Calculated properties

trigonal TiMoReS₆ (#156) (under 4 GPa) was studied in DFT-LDA, where its N(E) within ~0.2 eV of EF equals 0.548 states/eV per atom and its largest local magnetic moment (spin contribution) equals 0.000 Bohr magnetons.
hexagonal WPt₃ (#194) (using the WRh₃ cell parameters) was studied in GGA-PBEsol, where its N(E) within ~0.2 eV of EF equals 0.591 states/eV per atom.